At the r2SCAN level, WSiC2 (space group P63/mmc) shows a formation energy of 0.2 eV/atom.
According to r2SCAN, Al6O3N4 (space group P63/mmc) has a static dielectric constant of 12.